First-principles data

Formula & Symmetry & System & Theory & Remark & Result \\
\hline
Ag1 Ir2 Li1 O6 & R3 & Ag(Li)⁰ defect, 40-atom host supercell & r2SCAN meta-GGA & - & electronic DOS in a window of about ±0.4 eV centered on the Fermi energy 0.669 states/eV per atom \\
Ir2RhAl8 & Immm & (001) surface, 17.1 Å film & PET-OMat-S (machine-learned potential) & - & surface energy σ 1.7 J m⁻² \\
Cu1 Hf3 & P4/mmm & (110) face, 6.6 Å slab & r2SCAN meta-GGA & - & electronic DOS in a window of about ±0.2 eV centered on the Fermi energy 1.347 states/eV per atom \\
Al4 Ga3 P7 & R3 & P(Al)⁰ defect (site 2 of 2), pure-element reservoirs, 28-atom supercell & HSE06 hybrid DFT & doubtful: it includes the strain energy of another functional's geometry & ΔEf 3.7 eV \\
Al6 Cu1 Ni3 Pt2 & Cm & Ag(Pt) defect (next to 8 Al, 1 Cu, 4 Ni and 1 Pt), 1-in-6 replacement & r2SCAN meta-GGA & - & substitutional energy 2.4 eV \\
In1 Nb6 Ru1 & Pm3̄ & Au(Ru) defect, 1-in-4 replacement & mBEEF & - & electronic DOS in a window of about ±0.4 eV centered on the Fermi energy 0.875 states/eV per atom \\
Ca6 Sn1 Zn5 & Immm & - & HSE06 hybrid DFT & doubtful: it includes the strain energy of another functional's geometry & E_form -0.3 eV per atom \\
TaNbCoSi2 & Imm2 & - & DFT (PBEsol) & doubtful: it relaxed to a cell whose proportions differ from the given one's by over 8% & bulk modulus 230 GPa \\
Pd1 Ti5 & Cmmm & (100) face, 6.6 Å slab & HSE06 hybrid DFT & doubtful: it includes the strain energy of another functional's geometry & surface energy σ 2.0 J m⁻² \\
In1 Li1 Mn4 Rh6 & I4/mmm & - & DFT (PBEsol) & - & computed E_gap 0.0 eV \\
Bi2 O5 Ti1 & Cmc2₁ & S(O) defect (1-fold site), 1-in-20 replacement & r2SCAN meta-GGA & doubtful: the cell isn't fully relaxed & substitutional energy 2.6 eV \\
Ge6 Mo1 Zr2 & C222 & (001) face, 6.9 Å slab & HSE06 hybrid DFT & - & workfunction 3.6 eV \\
Na2 Nb1 O4 Tl1 & I4̄2m & Ta(Nb) defect, 1-in-4 replacement & HSE06 hybrid DFT & - & computed largest energy gap near the Fermi level 4.574 eV; computed HOMO-LUMO energy gap ΔEHL 4.574 eV \\
Cs2AgNbS4 & P-1 & Cd substituting for Ag, 1 in 4 & HSE06 hybrid DFT & - & computed largest energy gap near the Fermi level 1.979 eV; computed HOMO-LUMO energy gap ΔEHL 1.119 eV; total spin magnetic moment of the cell 1 Bohr magnetons; max. atomic spin moment ms 0.587 Bohr magnetons \\
Nb6CN2 & P-31m & (10-10) surface, 4.6 Å film & HSE06 hybrid DFT & - & electronic DOS in a window of about ±0.2 eV centered on the Fermi energy 0.484 states/eV per atom \\
Bi4 Ni1 & P4/nbm & (100) face, 6.5 Å slab & SG4 & - & electronic DOS in a window of about ±0.2 eV centered on the Fermi energy 0.614 states/eV per atom \\